DFT results

With r2SCAN+D3(BJ), we obtain for BeGeLi2Se4 [I-4] (remark: doubtful: it includes the strain energy of another functional's geometry) an enthalpy of formation of -0.93 eV atom⁻¹.
With PET-OMat-S (machine-learned potential), we obtain for As2CaCu2 [P-3m1] an enthalpy of formation of -0.42 eV atom⁻¹.
Calculations on PZO (PbZrO3) [R-3c] with TM yield an enthalpy of formation of -2.60 eV atom⁻¹.
Calculations on Cu2GeSnTe4 [I-42m] with HSE06 yield an enthalpy of formation of -0.12 eV atom⁻¹.
With r²SCAN, we obtain for S2SeSn4Te [R3m] (remark: doubtful: it includes the strain energy of another functional's geometry) an enthalpy of formation of -0.34 eV atom⁻¹.
Calculations on CsInO2 [R-3m] with PBEsol+D3 yield an enthalpy of formation of -1.81 eV atom⁻¹.
With HSE06, we obtain for IrMo7 [Pm-3] (remark: doubtful: it includes the strain energy of another functional's geometry) an enthalpy of formation of 0.03 eV atom⁻¹.
Calculations on ZrSc2Fe3Pt6 [C2/m] with PET-OMat-S (machine-learned potential) yield an enthalpy of formation of -0.74 eV atom⁻¹.
Calculations on antimony oxysulfide (Sb2OS2) [Cmc2_1] with r2SCAN+D3(BJ) (remark: doubtful: it relaxed to a cell whose proportions differ from the given one's by over 8%) yield an enthalpy of formation of -0.64 eV atom⁻¹.
Calculations on Hg2S3SeZn2 [P1] with r²SCAN yield an enthalpy of formation of -0.50 eV atom⁻¹.
With PBEsol, we obtain for LaAu2Pb2 [I4/mmm] an enthalpy of formation of -0.31 eV atom⁻¹.
With r²SCAN, we obtain for Ba2AgAuAs2 [P-6m2] an enthalpy of formation of -1.02 eV atom⁻¹.
Calculations on CNNbTa [P-6m2] with TPSS yield an enthalpy of formation of -0.77 eV atom⁻¹.
With SCAN+rVV10, we obtain for AuCu3 [Pmmm] (remark: doubtful: it includes the strain energy of another functional's geometry) an enthalpy of formation of -0.05 eV atom⁻¹. When AuCu3 (phase not stated) is measured, the formation enthalpy is -6.84 kcal/mol (298.15 K).
Calculations on In2NbRh3 [P4/mmm] with MS-PBEl yield an enthalpy of formation of -0.44 eV atom⁻¹.
With MS0, we obtain for AlAsGa2P2 [P3m1] an enthalpy of formation of -0.50 eV atom⁻¹.
Calculations on Au2KSbSe4 [I-42m] with PBEsol yield an enthalpy of formation of -0.21 eV atom⁻¹.
Calculations on AgNiSrZn [R3m] with HSE06 (remark: doubtful: it includes the strain energy of another functional's geometry) yield an enthalpy of formation of -0.07 eV atom⁻¹.
Calculations on AgBr3ClRb2 [Amm2] with r²SCAN yield an enthalpy of formation of -1.43 eV atom⁻¹.
Calculations on zinc metasilicate (ZnSiO3) [R3c] with LDA (remark: doubtful: it includes the strain energy of another functional's geometry) yield an enthalpy of formation of -2.48 eV atom⁻¹. In the lab, ZnSiO3 (phase not stated) shows a formation enthalpy of -1260 kJ/mol (298 K).
Calculations on ordered Ti0.5Zr0.5Zn [Fm-3m] with LDA yield an enthalpy of formation of -0.22 eV atom⁻¹.
With PET-OMat-S (machine-learned potential), we obtain for TaNbV10 [C2/m] an enthalpy of formation of 0.04 eV atom⁻¹.
With MS2, we obtain for H3OCl [R3m] (remark: doubtful: it includes the strain energy of another functional's geometry) an enthalpy of formation of -0.83 eV atom⁻¹.
Calculations on In2Pd3Zn [P4/mmm] with r²SCAN yield an enthalpy of formation of -0.56 eV atom⁻¹.
With rev-vdW-DF2, we obtain for Al2InRh3 [P4/mmm] (remark: doubtful: it includes the strain energy of another functional's geometry) an enthalpy of formation of -0.84 eV atom⁻¹.
With SCAN, we obtain for Ni4Si4TiZr [Cmmm] an enthalpy of formation of -0.76 eV atom⁻¹.
With r²SCAN, we obtain for C2SSc4Zn [P-6m2] an enthalpy of formation of -1.02 eV atom⁻¹.
With SCAN+rVV10, we obtain for CGa2Hf4N [P-3m1] (remark: doubtful: it includes the strain energy of another functional's geometry) an enthalpy of formation of -1.07 eV atom⁻¹.
With LDA, we obtain for LaCu4In [F-43m] (remark: doubtful: it includes the strain energy of another functional's geometry) an enthalpy of formation of -0.20 eV atom⁻¹.
Calculations on ZnHg3S2Te2 [R3m] with r²SCAN yield an enthalpy of formation of -0.27 eV atom⁻¹.
Calculations on Bi2S3Sb2Se3 [R3m] with LDA (remark: doubtful: it includes the strain energy of another functional's geometry) yield an enthalpy of formation of -0.32 eV atom⁻¹.
With r²SCAN, we obtain for AgSbSn [F-43m] an enthalpy of formation of 0.12 eV atom⁻¹.